Task: estimate the PBEsol result for tetragonal Fe4Pd3Ni (I4/mmm) ((001) biaxial strain, ε = +0.8%).
Answer: relative change in the (001) interplanar spacing -0.805 %